Calculated properties

[r2SCAN+rVV10 on rescaled rev-vdW-DF2 geometries] Nb-for-Si substitution at one site in the top plane of the Si-terminated MnP-type RhSi(011) surface, b < a < c setting (remark: the same calculation in rev-vdW-DF2 missed its lab check on pure metals): Nb-for-Si substitution energy vs. solid niobium and silicon = 1.99 eV
[BEEF-vdW on rescaled rev-vdW-DF2 geometries] Rh_Al in Al3Sc(111) (Al/Sc-terminated, site depth 2.5 Å) (remark: the same calculation in rev-vdW-DF2 missed its lab check on pure metals): Rh-for-Al substitution energy vs. solid rhodium and aluminum = -0.80 eV, segregation energy E_seg with respect to the same type of site at a depth of 4.9 Å (negative if this site is favoured) = 0.13 eV
[RPBE on rescaled rev-vdW-DF2 geometries] Rh substituted for one Si atom 5.4 Å below the Si-terminated C49-TiSi2(021) surface, a shortest, c intermediate, b longest axis (remark: the same calculation in rev-vdW-DF2 missed its lab check on pure metals; the real surface would probably be partly covered by its own adatoms): Rh-for-Si substitution energy vs. solid rhodium and silicon = 0.56 eV
[BEEF-vdW on rescaled rev-vdW-DF2 geometries] one Ta dopant atom occupying a lattice site in the surface plane of FM Ni(100) (remark: the same calculation in rev-vdW-DF2 missed its lab check on pure metals): substitution energy of Ta for Ni relative to solid Ta and ferromagnetic bulk Ni = -0.47 eV, segregation energy E_seg with respect to the same type of site at a depth of 5.2 Å (negative if this site is favoured) = 0.44 eV
[r2SCAN+rVV10 on rescaled rev-vdW-DF2 geometries] Ga incorporated at one Si lattice site in the surface plane of NiSi(010) with mixed Ni–Si termination, b < a < c setting (remark: the same calculation in rev-vdW-DF2 missed its lab check on pure metals): energy change on replacing one silicon atom with gallium drawn from gaseous GaH3 less 3/2 H2, the removed atom going to solid silicon = -1.71 eV, segregation energy E_seg with respect to the same type of site at a depth of 5.0 Å (negative if this site is favoured) = -0.43 eV
[rev-vdW-DF2] single Sn_Ti substitution 2.2 Å below the (100) surface of TiN (remark: this method missed its lab check on pure metals): substitutional defect formation energy with chemical potentials from solid α-Sn and solid Ti = 7.41 eV, segregation energy E_seg with respect to the same type of site at a depth of 4.2 Å (negative if this site is favoured) = 0.36 eV
[rev-vdW-DF2] As in place of one Ta atom 3.3 Å below the N-terminated ε-TaN(10-11) surface (remark: this method missed its lab check on pure metals): energy change on replacing one tantalum atom with arsenic drawn from gaseous AsH3 less 3/2 H2, the removed atom going to solid tantalum = 3.53 eV
[PBEsol on r2SCAN geometries] tantalum in place of an palladium atom in amorphous Pd80Si20, mean across local environments, one per site (remark: not checked against measurements; a learned potential made the glass): substitutional formation energy referenced to bulk Ta and bulk Pd = -0.17 eV
[PBEsol on r2SCAN geometries] lanthanum in place of an niobium atom in amorphous Ni60Nb40, mean across local environments, one per site (remark: not checked against measurements; a learned potential made the glass; only 2 sites gave a value): substitutional formation energy referenced to bulk La and bulk Nb = 1.14 eV
[RPBE on rescaled rev-vdW-DF2 geometries] one Pd atom filling a monovacancy 4.6 Å beneath the Ru(10-10) surface (remark: the same calculation in rev-vdW-DF2 missed its lab check on pure metals): Pd-for-Ru substitution energy vs. solid palladium and ruthenium = 0.48 eV
[BEEF-vdW on rescaled rev-vdW-DF2 geometries] one Ir atom filling a monovacancy 4.0 Å beneath the Rh(110) surface (remark: the same calculation in rev-vdW-DF2 missed its lab check on pure metals): Ir-for-Rh substitution energy vs. solid iridium and rhodium = -0.04 eV, segregation energy E_seg with respect to the same type of site at a depth of 5.2 Å (negative if this site is favoured) = 0.00 eV
[RPBE on r2SCAN geometries] gold in place of an tungsten atom in amorphous W50Si20N30, mean across local environments, one per site (remark: not checked against measurements; a learned potential made the glass): substitutional formation energy referenced to bulk Au and bulk W = 1.67 eV
[r2SCAN+rVV10 on rescaled rev-vdW-DF2 geometries] one Sc atom filling a monovacancy 1.4 Å beneath the Mo(100) surface (remark: the same calculation in rev-vdW-DF2 missed its lab check on pure metals): Sc-for-Mo substitution energy vs. solid scandium and molybdenum = 0.35 eV, segregation energy E_seg with respect to the same type of site at a depth of 4.6 Å (negative if this site is favoured) = -0.14 eV
[r2SCAN+rVV10 on rescaled rev-vdW-DF2 geometries] one gallium atom incorporated on the silicon sublattice in the outermost plane of the silicon-terminated (021) face of ZrSi2, cell axes ordered c < a < b (remark: the same calculation in rev-vdW-DF2 missed its lab check on pure metals): energy change on replacing one silicon atom with gallium drawn from gaseous GaH3 less 3/2 H2, the removed atom going to solid silicon = -1.36 eV, segregation energy E_seg with respect to the same type of site at a depth of 5.6 Å (negative if this site is favoured) = -0.01 eV
[BEEF-vdW on rescaled rev-vdW-DF2 geometries] S_Mo in MoSi2(10-11) (hexagonal, Si termination, site depth 1.2 Å), sulfur relaxes away from the ideal site (remark: the same calculation in rev-vdW-DF2 missed its lab check on pure metals): ΔE for host + H2S(g) → host with S replacing one Mo + H2(g) + Mo(s) = 0.86 eV, segregation energy E_seg with respect to the same type of site at a depth of 4.6 Å (negative if this site is favoured) = -3.36 eV
[PBEsol on r2SCAN geometries] gallium in place of an tantalum atom in amorphous TaB2, mean across local environments, one per site (remark: not checked against measurements; a learned potential made the glass): substitutional formation energy referenced to bulk Ga and bulk Ta = 2.81 eV